* gas-phase dissociative electron attachment e⁻ + GaMe2(tBu) → GaMe2 + tBu⁻: CCSD(T)//ωB97X-D3(BJ) (remark: not checked against measurements) thermodynamic energy threshold E_thr at 0 K 2.87 eV
* gas-phase ion-pair formation e⁻ + LaH(NMe2)2 → La(NMe2)2⁺ + H⁻ + e⁻: B2GP-PLYP-D3(BJ)//ωB97X-D3(BJ) (remark: not checked against measurements) thermodynamic energy threshold E_thr at 0 K 6.89 eV
* gas-phase dissociative ionization e⁻ + Ge(OH)(OtBu) → Ge(OH) + OtBu⁺ (rearranged) + 2 e⁻: CCSD(T)//ωB97X-D3(BJ) (remark: not checked against measurements) thermodynamic energy threshold E_thr at 0 K 10.07 eV
* the gas-phase dissociative ionization e⁻ + Hf(OMe)4(OMe2) → Hf(OMe)4⁺ + Me2O + 2 e⁻: ωB97M-V//ωB97X-D3(BJ) (remark: not checked against measurements) thermodynamic energy threshold E_thr at 0 K 9.63 eV
* gas-phase dissociative ionization e⁻ + AgCl(PMe3) → Ag(PMe3) + Cl⁺ + 2 e⁻: CCSD(T)//ωB97X-D3(BJ) (remark: not checked against measurements) thermodynamic energy threshold E_thr at 0 K 17.44 eV
* the gas-phase dissociative electron attachment e⁻ + AlMe2(iPr-amd) → AlMe(iPr-amd)⁻ + CH3, iPr-amd: N,N'-diisopropylacetamidinato: B2GP-PLYP-D3(BJ)//ωB97X-D3(BJ) (remark: not checked against measurements) thermodynamic energy threshold E_thr at 0 K 3.30 eV
* gas-phase ion-pair formation e⁻ + YEt2(NH2) → YEt2⁺ + NH2⁻ + e⁻: r2SCAN-D4//ωB97X-D3(BJ) (remark: not checked against measurements) thermodynamic energy threshold E_thr at 0 K 8.63 eV
* the gas-phase dissociative ionization e⁻ + YCp2Br → YCp2⁺ + Br + 2 e⁻: B2GP-PLYP-D3(BJ)//ωB97X-D3(BJ) (remark: not checked against measurements) thermodynamic energy threshold E_thr at 0 K 9.72 eV
* the gas-phase dissociative electron attachment e⁻ + CoCp(CO)(NCMe) → CoCp(CO)⁻ + MeCN, NCMe: acetonitrile: ωB97M-V//ωB97X-D3(BJ) (remark: not checked against measurements; the double hybrid and the other functionals disagree; a ground state's spin is unsure; spin-contaminated) thermodynamic energy threshold E_thr at 0 K -0.47 eV
* the gas-phase dissociative electron attachment e⁻ + P(NH2)(NHtBu)2 → P(NH2)(NHtBu) + NHtBu⁻: ωB97M-V//ωB97X-D3(BJ) (remark: not checked against measurements) thermodynamic energy threshold E_thr at 0 K 2.54 eV
* gas-phase dissociative electron attachment e⁻ + W(CO)5(PMe3) → W(CO)5⁻ + PMe3: r2SCAN-D4//ωB97X-D3(BJ) (remark: not checked against measurements) thermodynamic energy threshold E_thr at 0 K -0.09 eV
* gas-phase ion-pair formation e⁻ + Me2S2 → SMe⁺ (rearranged) + SMe⁻ + e⁻, parent molecule: dimethyl disulfide: PBE0-D3(BJ)//ωB97X-D3(BJ) (remark: not checked against measurements) thermodynamic energy threshold E_thr at 0 K 9.02 eV
* dissociative electron ionisation of isolated Mn(CF3)(CO)4 (products: Mn(CF3)(CO)3, CO⁺, 2 e⁻): PBE0-D3(BJ)//ωB97X-D3(BJ) (remark: not checked against measurements) thermodynamic energy threshold E_thr at 0 K 15.51 eV
* gas-phase ion-pair formation e⁻ + B(NMe2) → B⁻ + NMe2⁺ (rearranged) + e⁻: r2SCAN-D4//ωB97X-D3(BJ) (remark: not checked against measurements) thermodynamic energy threshold E_thr at 0 K 10.39 eV
* the gas-phase dissociative ionization e⁻ + MoO2(NH2)(iPr-amd) → MoO2(iPr-amd)⁺ + NH2 + 2 e⁻, iPr-amd: N,N'-diisopropylacetamidinato: ωB97M-V//ωB97X-D3(BJ) (remark: not checked against measurements) thermodynamic energy threshold E_thr at 0 K 9.86 eV
* gas-phase dissociative ionization e⁻ + AlMe(NiPr2) → Al(NiPr2) + CH3⁺ + 2 e⁻: CCSD(T)//ωB97X-D3(BJ) (remark: not checked against measurements) thermodynamic energy threshold E_thr at 0 K 11.42 eV
* gas-phase dissociative ionization e⁻ + InCl3(NHMe2) → InCl3⁺ + HNMe2 + 2 e⁻: CCSD(T)//ωB97X-D3(BJ) (remark: not checked against measurements) thermodynamic energy threshold E_thr at 0 K 12.67 eV
* the gas-phase dissociative ionization e⁻ + WO2(NMe2) → WO2 + NMe2⁺ (rearranged) + 2 e⁻: PBE0-D3(BJ)//ωB97X-D3(BJ) (remark: not checked against measurements) thermodynamic energy threshold E_thr at 0 K 10.19 eV
* gas-phase loss of neutral pyridine from W(CO)4(py) on electron-impact ionization, giving W(CO)4⁺ and 2 outgoing electrons, py: pyridine: ωB97M-V//ωB97X-D3(BJ) (remark: not checked against measurements; far from the other functionals) thermodynamic energy threshold E_thr at 0 K 9.55 eV
* gas-phase dissociative ionization e⁻ + CrO2H(NMe2) → CrO2(NMe2) + H⁺ + 2 e⁻: ωB97M-V//ωB97X-D3(BJ) (remark: not checked against measurements; unsure, as CCSD(T) disagrees; the double hybrid and the other functionals disagree) thermodynamic energy threshold E_thr at 0 K 15.69 eV
* the gas-phase ion-pair formation e⁻ + Ge(GeH3)Cl3 → GeCl3⁻ + GeH3⁺ + e⁻: CCSD(T)//ωB97X-D3(BJ) (remark: not checked against measurements) thermodynamic energy threshold E_thr at 0 K 7.08 eV
* electron-attachment-induced dissociation of gaseous ZnCl(OAc) into Cl and isomerized Zn(OAc)⁻: CCSD(T)//ωB97X-D3(BJ) (remark: not checked against measurements) thermodynamic energy threshold E_thr at 0 K 2.75 eV
* F-atom loss on electron ionization of gaseous NbF5(AsH3) (products: NbF4(AsH3)⁺ + F + 2 e⁻): CCSD(T)//ωB97X-D3(BJ) (remark: not checked against measurements) thermodynamic energy threshold E_thr at 0 K 12.70 eV
* gas-phase dissociative ionization e⁻ + Sn(allyl)Me3 → SnMe3 + allyl⁺ + 2 e⁻: CCSD(T)//ωB97X-D3(BJ) (remark: not checked against measurements) thermodynamic energy threshold E_thr at 0 K 10.51 eV